First-principles data

| Formula | Space group | Case | Functional | Remark | Result |
|---|---|---|---|---|---|
| WSSe | Pmma, No. 51 | isolated sheet, 4 ML | HSE12s | - | electron affinity 3.9 eV |
| Nb16Hf2C15 | C2/m, No. 12 | dopant pair: middle | WC | - | density of states within about 0.4 eV of the Fermi energy 0.311 states/eV per atom |
| Ca2ScPt4Si3 | C222 | neutral O interstitial, 30-atom cell | HSE | doubtful: the average over energy may be far from the value at the Fermi level itself, and can even change the other way | density of states within about 0.4 eV of the Fermi energy 0.387 states/eV per atom |
| Al3Zr2Hf2 | Cmmm, No. 65 | neutral Al-on-Hf antisite defect, 28-atom simulation cell, with respect to the elemental phases | GGA-PBEsol | - | defect formation energy 0.5 eV |
| Ga4Al4Ti4CdLi3 | Fmm2, No. 42 | - | HSE | - | density of states within about 0.4 eV of the Fermi energy 0.296 states/eV per atom; energy of mixing ΔE_mix (reference states: CdTiAlGa and LiTiAlGa, both in space group Pmm2) 11.56 meV atom⁻¹ |
| Bi3Sn2Au4 | C2/m, No. 12 | (1 0 0) facet, 11.8 Å thick film | r2SCAN+SOC | - | work function φ 4.2 eV |
| Pd2NpGe2 | I4/mmm, No. 139 | (1 0 0) facet, 8.2 Å thick film | LDA | - | work function φ 4.3 eV |
| Ta2RuFe3 | P63/mmc | (10-10) surface, 4.1 Å film | r²SCAN | - | surface energy σ 2.7 J/m^2 |
| AgTi | - | (101)-oriented film, thickness ≈ 14 Å, Au substituted for the outermost Ag | BLYP | - | work function φ 3.8 eV |
| Cs2SeTe2 | Cmc2_1, No. 36 | - | MACE-MPA-0 (machine-learned potential) | doubtful: it relaxed to a cell whose proportions differ from the given one's by over 8% | θ_D^el 94.76 K |
| Ga3AuSc4 | Pmm2, No. 25 | neutral Sc self-interstitial, 32-atom simulation cell, with respect to the elemental phases | GGA-PBEsol | - | defect formation energy 2.7 eV |
| nickel bismuthide | Cmcm, No. 63 | (1 0 0) facet, 7.4 Å thick film | r²SCAN | - | density of states within about 0.2 eV of the Fermi energy 0.749 states/eV per atom |
| Mg4Au3Bi | R-3m | neutral C interstitial, 32-atom cell, from the pure elements | r²SCAN | - | defect formation energy 2.8 eV |
| AgCa2O6At | R3, No. 146 | Se substituting for At, 1 in every 4 substituted | r²SCAN | - | unit-cell edge length a 5.729 Å; unit cell dimension c 14.51 Å; average nearest-neighbor distance at the 6-coordinate dopant site 1.825 Å; ΔV_atom/V_atom -4.095 % |
| Sn5Mg | P-62m, No. 189 | (10-10) facet, 9.8 Å thick film | HSE | doubtful: it includes the strain energy of another functional's geometry | surface energy σ 0.3 J/m^2 |
| Ga2Au2HfLa | P-6m2, No. 187 | (11-20) facet, 8.9 Å thick film | r²SCAN | - | work function φ 4.2 eV |
| ordered Si0.25Ge0.75C | Cm, No. 8 | - | GGA-PBEsol | - | volume per atom 11 Å³/atom |
| Ir8Pd | I4/mmm | (001) surface, 7.7 Å film | r²SCAN | - | surface energy σ 3.0 J/m^2 |
| ThOHCl | R-3m, No. 166 | - | r2SCAN+D3(BJ) | - | heat of formation -2.6 eV/atom |
| elemental rubidium | I4/mmm, No. 139 | (0 0 1) facet, 21.3 Å thick film | MACE-MPA-0 (machine-learned potential) | doubtful | surface energy σ 0.0 J/m^2 |
| ordered Hf0.5Ti2.5NbN4 | I4/mmm, No. 139 | - | PET-OMat-S (machine-learned potential) | - | second-order elastic constant C44 116.1 GPa; isotropic Poisson ratio (VRH) 0.274 |
| fergusonite lutetium orthotantalate | C2/c, No. 15 | - | r2SCAN+D3(BJ) | - | calculated largest eigenvalue gap in the neighborhood of the Fermi level 4.618 eV; calculated energy separation between the highest filled and lowest empty states 4.618 eV |
| RhLiSe2 | P-3m1, No. 164 | neutral Ar interstitial, supercell size: 36 atoms | SCAN | - | calculated largest eigenvalue gap in the neighborhood of the Fermi level 0.710 eV; calculated energy separation between the highest filled and lowest empty states 0.710 eV |
| GaRh5Mg2B2 | P4/mbm, No. 127 | Al substituting for B, 1 in every 8 substituted | GGA-PBEsol | - | substitution energy E_sub 1.0 eV |